Computed values

Zr2NbPd (P4/mmm, No. 123), (110) slab, film thickness 9.5 Å
functional: DFT (r2SCAN)
work function Φ: 4.0 eV

Ca3MgF8 (Immm)
functional: DFT-PBEsol
average volume per atom: 14 Å³/atom

CaY2Se4 (Imma), Bi substituting for Se (4-fold site), 1 in 32
functional: DFT (r2SCAN)
total spin moment per cell: 1 μ_B
highest spin moment of any atom: 0.424 μ_B

ordered Cs1.5K0.5AuP (Pm, No. 6), neutral gold-site vacancy, supercell size: 32 atoms
functional: TASK
computed max. energy gap near E_F: 1.670 eV
computed E_LUMO − E_HOMO: 0.000 eV

ordered Cd0.1Hg0.1Zn0.8S0.2Te0.8 (Cm, No. 8)
functional: DFT-PBEsol
average volume per atom: 27 Å³/atom

K2NiF6 (Fm-3m, No. 225), (110) slab, film thickness 11.4 Å
functional: PBEsol+U
valence band maximum below the vacuum level: 8.4 eV

La2PtCuGe4 (C2), K substituting for La (next to 4 Cu, 10 Ge and 1 Pt), 1 in 8
functional: DFT (r2SCAN)
cell parameter a: 4.400 Å
cell parameter along the b axis: 17.35 Å
c lattice constant: 4.355 Å
average nearest-neighbor distance at the 15-coordinate dopant site: 3.357 Å
ΔV_atom/V_atom: 0.432 %

infinite-layer SrCuO2, substitutional iron on the copper site, site fraction 1/8
functional: r2SCAN+rVV10
remark: doubtful: the cells may be in different spin or electronic states, so their differences needn't come from the stated change
DOS near E_F (about ±0.4 eV): 0.084 states/eV per atom

Ba2SrIrO6 (C2/m, No. 12)
functional: DFT (r2SCAN)
remark: doubtful: two programs disagree under PBEsol
mixing energy relative to Ba3IrO6 and Sr3IrO6 in the C2/m structure: -64.97 meV per atom

BaCdOPo (P63mc, No. 186), neutral polonium-site vacancy, 32 atoms per supercell, pure elements as reference
functional: DFT-PBEsol
ΔE_f: 1.6 eV

ordered Hf3Al0.5In0.5P (Amm2, No. 38)
functional: WC
DOS near E_F (about ±0.4 eV): 0.656 states/eV per atom

V2AlN (R-3m, No. 166), neutral aluminum-site vacancy, supercell size: 28 atoms
functional: DFT-PBEsol
DOS near E_F (about ±0.4 eV): 0.913 states/eV per atom

SrPbCdO2Cl2 (Cm, No. 8)
functional: hybrid DFT (HSE06)
cell parameter a: 12.28 Å
cell parameter along the b axis: 3.904 Å
c lattice constant: 7.535 Å

1T-TiS2, substitutional ruthenium on the titanium site, site fraction 1/9
functional: rVV10
remark: doubtful: the moment doesn't fit the electron count, so bands are partly filled on this k-mesh
DOS near E_F (about ±0.4 eV): 0.336 states/eV per atom
spin polarization around the Fermi energy: -8.92 %
total spin moment per cell: 0.841 μ_B
highest spin moment of any atom: 0.441 μ_B

NaSnBr3, 2D slab
functional: r2SCAN+D3(BJ)+SOC
E_vac − E_CBM: 3.9 eV

NiAs-type CoSb, (11-20) slab, film thickness 5.7 Å
functional: DFT-PBEsol
DOS near E_F (about ±0.4 eV): 1.100 states/eV per atom
spin polarization around the Fermi energy: -32.14 %
highest spin moment of any atom: 0.616 μ_B

MnAg3S4 (I-42m, No. 121), (100) slab, film thickness 14.0 Å
functional: hybrid DFT (HSE06)
DOS near E_F (about ±0.2 eV): 0.231 states/eV per atom
spin polarization around the Fermi energy: 98.39 %
highest spin moment of any atom: 3.331 μ_B

Ti6CuTe2 (P-62m, No. 189), (10-10) slab, film thickness 18.3 Å
functional: DFT (LDA)
work function Φ: 3.7 eV

RhAl3S6 (R-3, No. 148), (11-20) slab, film thickness 9.0 Å
functional: rev-vdW-DF2
remark: doubtful: it includes the strain energy of another functional's geometry
surface energy per unit area: 0.9 J/m2

Zr3N4 (R-3m, No. 166), (11-20) slab, film thickness 6.8 Å
functional: DFT-PBEsol
valence band maximum below the vacuum level: 3.8 eV

rock-salt ZrN (Fm-3m, No. 225), substitutional silver on the zirconium site, site fraction 1/27
functional: hybrid DFT (HSE06)
DOS near E_F (about ±0.4 eV): 0.236 states/eV per atom

Ba2IrO4 (I4/mmm, No. 139), substitutional selenium on the oxygen site (next to 1 Ir), site fraction 1/20
functional: TM
remark: doubtful: it includes the strain energy of another functional's geometry
energy of substitution: 2.9 eV

MoWS3 (Pm)
functional: DFT (r2SCAN)
volumetric mass density: 7.466 g/cc
mean NN distance: 2.388 Å
cell parameter a: 6.133 Å
cell parameter along the b axis: 3.222 Å
c lattice constant: 8.680 Å
angle between the a and c axes of the conventional cell: 102.8 °

PtZn (Pmmn)
functional: DFT (r2SCAN)
DOS near E_F (about ±0.4 eV): 0.297 states/eV per atom